5-fold site on the ScF3(100) surface, reaction Sc(OH)* + F* + H2O(g) → Sc(OH)2* + HF(g) at a top Sc atom (originally bonded to 5 F), 1.62 nm² supercell by rev-vdW-DF2//r2SCAN+rVV10 (remark: not checked against measurements; includes a rearrangement of the surface) => ΔE of ligand uptake 0.49 eV
clean Y2O3(111), bixbyite (D5_3) structure, reaction YCl3* + CO(g) → YCl3(CO)* at a top Y atom (originally bonded to 5 O), 1.94 nm² supercell by HSE06-D3(BJ)//r2SCAN+rVV10 (remark: not checked against measurements; a state may be metastable) => ΔE of ligand uptake 0.32 eV
HfF4(100) with one added HfF4 unit, reaction Hf(HCOO)* + F* + HCOOH(g) → Hf(HCOO)2* + HF(g) at the added Hf atom (originally bonded to 6 F), 1.52 nm² supercell by RPBE//r2SCAN+rVV10 (remark: not checked against measurements) => ΔE of ligand uptake 0.11 eV
CdF2(111), reaction Cd* + F* + Si(CH3)3(OCH3)(g) → Cd(OCH3)* + SiF(CH3)3(g) at a top Cd atom (originally bonded to 7 F), 1.50 nm² supercell by RPBE//r2SCAN+rVV10 (remark: not checked against measurements; a state may be metastable) => ΔE of ligand uptake -0.17 eV
fluorinated (0001)-oriented alpha-phase Al2O3, fluorine areal density 15.3×10¹⁴ cm⁻², reaction Al(OiPr)2* + F* + iPrOH(g) → Al(OiPr)3* + HF(g) at a top Al atom (originally bonded to 3 O and 3 F), 1.37 nm² supercell by r2SCAN+rVV10 (remark: not checked against measurements; a state may be metastable) => ΔE of ligand uptake 1.55 eV
5-fold site on the GaF3(01-12) surface, reaction Ga* + F* + SiH4(g) → GaH* + SiH3F(g) at a top Ga atom (originally bonded to 5 F), 2.01 nm² supercell by rev-vdW-DF2//r2SCAN+rVV10 (remark: not checked against measurements; a state may be metastable) => ΔE of ligand uptake 0.00 eV
rutile SnO2(110) fluorinated to a coverage of 9.3 F atoms/nm², reaction Sn* + F* + SiI4(g) → SnI* + SiFI3(g) at a top Sn atom (originally bonded to 5 O and 1 F), 1.29 nm² supercell by RPBE//r2SCAN+rVV10 (remark: not checked against measurements; sensitive to the slab's thickness) => ΔE of ligand uptake -0.71 eV
AgCl(100), reaction Ag* + Cl* + C2H6(g) → Ag(C2H5)* + HCl(g) at a top Ag atom (originally bonded to 4 Cl), 1.81 nm² supercell by rev-vdW-DF2//r2SCAN+rVV10 (remark: not checked against measurements; a state may be metastable; the whole slab distorted, so it may not be the real surface) => ΔE of ligand uptake 1.64 eV
SnF4(001), reaction Sn* + CO(g) → Sn(CO)* at a top Sn atom (originally bonded to 6 F), 1.65 nm² supercell by RPBE//r2SCAN+rVV10 (remark: not checked against measurements; a state may be metastable) => ΔE of ligand uptake 0.13 eV
CoCl2(10-14) with one added CoCl2 unit, reaction Co(NMe3)* + NMe3(g) → Co(NMe3)2* at the added Co atom (originally bonded to 4 Cl), 1.49 nm² supercell by rev-vdW-DF2//r2SCAN+rVV10 (remark: not checked against measurements) => ΔE of ligand uptake -0.42 eV
MgF2(110), reaction Mg(CF3COO)* + F* + CF3COOH(g) → Mg(CF3COO)2* + HF(g) at a top Mg atom (originally bonded to 5 F), 1.58 nm² supercell by RPBE//r2SCAN+rVV10 (remark: not checked against measurements; a state may be metastable) => ΔE of ligand uptake 0.59 eV
amorphous SiO2 with 1.4 free OH per nm², reaction Si(HCOO)3* + HCOOH(g) → Si(HCOO)4* + H* (on O) at a top Si atom (originally bonded to 4 O), 1.45 nm² cell by RPBE//r2SCAN+rVV10 (remark: not checked against measurements; a state is an ion pair, not a neutral adsorbed molecule; a state may be metastable; another Si also takes a fifth neighbour, which the equation doesn't show; one patch of a glass that a learned potential made; the site is in a strained three-membered ring; the surface is metastable, as it has a lower form) => ΔE of ligand uptake 0.37 eV
α-AlF3(11-20), reaction Al(C2H5)2* + F* + Zn(C2H5)2(g) → Al(C2H5)3* + ZnF(C2H5)(g) at a top Al atom (originally bonded to 5 F), 1.39 nm² supercell by RPBE//r2SCAN+rVV10 (remark: not checked against measurements; a state may be metastable) => ΔE of ligand uptake 1.56 eV
amorphous HfOF2, reaction Hf(HCOO)2* + F* + HCOOH(g) → Hf(HCOO)3* + HF(g) at a top Hf atom (originally bonded to 6 F), 1.39 nm² supercell by RPBE//r2SCAN+rVV10 (remark: not checked against measurements; a state may be metastable; one site of one small amorphous model) => ΔE of ligand uptake 0.49 eV
CaF2(111), reaction Ca(HCOO)* + F* + HCOOH(g) → Ca(HCOO)2* + HF(g) at a top Ca atom (originally bonded to 7 F), 1.52 nm² supercell by rev-vdW-DF2//r2SCAN+rVV10 (remark: not checked against measurements) => ΔE of ligand uptake 0.16 eV
fluorine-terminated m-HfO2(-111) with a F surface density of 18.3 nm⁻², reaction Hf* + F* + SiH4(g) → HfH* + SiH3F(g) at a top Hf atom (originally bonded to 6 F; already out on the surface, 6.3 Å from its lattice site), reconstructed surface, 1.31 nm² cell by RPBE//r2SCAN+rVV10 (remark: not checked against measurements; the surface has many rebuilt forms, and lower ones may exist; the surface is metastable, as it has a lower form) => ΔE of ligand uptake 1.83 eV
β-PbF2 (111) surface, reaction Pb* + F* + SiH4(g) → PbH* + SiH3F(g) at a top Pb atom (originally bonded to 7 F), 1.35 nm² supercell by r2SCAN+rVV10 (remark: not checked against measurements; may include a rearrangement of the surface) => ΔE of ligand uptake 0.53 eV
5-fold site on the CrF3(01-12) surface, reaction Cr(NMe2)* + F* + Ga(NMe2)3(g) → Cr(NMe2)2* + GaF(NMe2)2(g) at a top Cr atom (originally bonded to 5 F), 1.27 nm² supercell by RPBE//r2SCAN+rVV10 (remark: not checked against measurements; a ligand is more a radical than an anion; a state may be metastable; another spin state is close in energy; electrons also move or pair; includes a change of distant moments; its electronic state is in doubt) => ΔE of ligand uptake 0.00 eV
MnCl2(10-14), reaction MnH* + Cl* + H2(g) → MnH2* + HCl(g) at a top Mn atom (originally bonded to 5 Cl), 1.58 nm² cell by ωB97M-V//r2SCAN+rVV10 (remark: not checked against measurements; a state may be metastable) => ΔE of ligand uptake 2.06 eV
CuCl2(001), reaction Cu* + Cl* + CH3COOH(g) → Cu(CH3COO)* + HCl(g) at a top Cu atom (originally bonded to 4 Cl), 1.67 nm² supercell by rev-vdW-DF2//r2SCAN+rVV10 (remark: not checked against measurements; a lower magnetic state may exist; its electronic state is in doubt) => ΔE of ligand uptake 0.60 eV
amorphous HfF4, reaction Hf(Me2amd)* + F* + H(Me2amd)(g) → Hf(Me2amd)2* + HF(g) (Me2amd = N,N'-dimethylacetamidinate) at a top Hf atom (originally bonded to 6 F), 1.39 nm² supercell by rev-vdW-DF2//r2SCAN+rVV10 (remark: not checked against measurements; a state may be metastable; one site of one small amorphous model) => ΔE of ligand uptake 0.77 eV
β-ZrF4(100) decorated with a single ZrF4 unit, reaction Zr(tfac)2* + F* + Htfac(g) → Zr(tfac)3* + HF(g) (tfac = trifluoroacetylacetonate) at the added Zr atom (originally bonded to 6 F), 1.54 nm² supercell by HSE06-D3(BJ)//r2SCAN+rVV10 (remark: not checked against measurements; crowded by its periodic images) => ΔE of ligand uptake 0.00 eV
YF3(010) with one added YF3 unit, reaction YCl2* + F* + HCl(g) → YCl3* + HF(g) at the added Y atom (originally bonded to 6 F), 1.66 nm² supercell by r2SCAN+rVV10 (remark: not checked against measurements; a state may be metastable) => ΔE of ligand uptake 0.26 eV
LaCl3(10-10), reaction La(OCH3)2* + Cl* + CH3OH(g) → La(OCH3)3* + HCl(g) at a top La atom (originally bonded to 8 Cl), 1.96 nm² supercell by r2SCAN+rVV10 (remark: not checked against measurements; a state may be metastable) => ΔE of ligand uptake 0.68 eV
clean GeO2(110) (rutile), reaction Ge(HCOO)3* + HCOOH(g) → Ge(HCOO)4* + H* (on O) at a top Ge atom (originally bonded to 5 O), 1.43 nm² supercell by r2SCAN+rVV10 (remark: not checked against measurements; a state may be metastable; sensitive to the slab's thickness) => ΔE of ligand uptake -0.49 eV
clean Sc2O3(111), bixbyite (D5_3) structure, reaction Sc* + CH3OH(g) → Sc(OCH3)* + H* (on O) at a top Sc atom (originally bonded to 5 O), 1.67 nm² supercell by r2SCAN+rVV10 (remark: not checked against measurements) => ΔE of ligand uptake -1.93 eV
GaN(0001) with 3 F per 4 outermost Ga atoms, reaction Ga* + F* + H(Me2amd)(g) → Ga(Me2amd)* + HF(g) (Me2amd = N,N'-dimethylacetamidinate) at a top Ga atom (originally bonded to 3 N and 3 F), 1.40 nm² supercell by ωB97M-V//r2SCAN+rVV10 (remark: not checked against measurements; the polar slab has an unscreened field) => ΔE of ligand uptake -2.09 eV
ZnF2(101), reaction Zn* + F* + SiCl4(g) → ZnCl* + SiFCl3(g) at a top Zn atom (originally bonded to 5 F), 1.32 nm² supercell by ωB97M-V//r2SCAN+rVV10 (remark: not checked against measurements) => ΔE of ligand uptake -0.91 eV
AlN(0001) with 3 F per 4 outermost Al atoms, reaction Al(OCH3)2* + F* + Si(CH3)3(OCH3)(g) → Al(OCH3)3* + SiF(CH3)3(g) at a top Al atom (originally bonded to 3 N and 3 F), 1.33 nm² supercell by HSE06-D3(BJ)//r2SCAN+rVV10 (remark: not checked against measurements; a state may be metastable; the polar slab has an unscreened field) => ΔE of ligand uptake -0.49 eV
pristine hexagonal La2O3(0001), reaction La* + Hacnac(g) → La(acnac)* + H* (on O) (acnac = 4-iminopent-2-en-2-olate) at a top La atom (originally bonded to 6 O), 1.20 nm² supercell by RPBE//r2SCAN+rVV10 (remark: not checked against measurements) => ΔE of ligand uptake 0.12 eV
adatom on Ni(111), reaction Ni* + PF3(g) → Ni(PF3)* at the added Ni atom (originally bonded to 3 Ni), 1.30 nm² supercell by rev-vdW-DF2//r2SCAN+rVV10 (remark: not checked against measurements; a state may be metastable) => ΔE of ligand uptake -1.37 eV
LiF(100), reaction Li* + F* + iPrOH(g) → Li(OiPr)* + HF(g) at a top Li atom (originally bonded to 5 F), 1.18 nm² supercell by ωB97M-V//r2SCAN+rVV10 (remark: not checked against measurements) => ΔE of ligand uptake 0.98 eV